At the rev-vdW-DF2 level, Al(CH3CH(CH2)CH3)2Cl(ads) on aluminum/scandium-terminated Al3Sc(111) shows a change in zero-point energy upon adsorption of -0.02 eV, a Bader charge on the adsorbate (net) of -0.53 e, an adsorbate-induced work function change, one adsorbate per 2.03 nm² of -0.11 eV and a wavenumber of the stiffest harmonic adsorbate mode of 3006 cm-1.
At the rev-vdW-DF2 level, CH2CCH2 on MnP-type RhSi(011), Si-terminated, in the b < a < c axis setting shows a change in zero-point energy upon adsorption of 0.1 eV, a Bader charge on the adsorbate (net) of -1.25 e, an adsorbate-induced work function change, one adsorbate per 1.58 nm² of -0.19 eV and a wavenumber of the stiffest harmonic adsorbate mode of 3084 cm-1.
At the rev-vdW-DF2 level, SiI3OCH(CH2N(CH3)2)(CH3) adsorbed on Si-terminated NiSi2(111) shows a change in zero-point energy upon adsorption of 0.05 eV, a Bader charge on the adsorbate (net) of -0.01 e, an adsorbate-induced work function change, one adsorbate per 1.54 nm² of -0.65 eV and a wavenumber of the stiffest harmonic adsorbate mode of 3065 cm-1.
At the rev-vdW-DF2 level, SiH3Br adsorbed on the W (110) facet (remark: some starts fell apart, so it may be short-lived) shows a change in zero-point energy upon adsorption of -0.05 eV, a Bader charge on the adsorbate (net) of -0.70 e, an adsorbate-induced work function change, one adsorbate per 1.14 nm² of 0.03 eV and a wavenumber of the stiffest harmonic adsorbate mode of 1610 cm-1.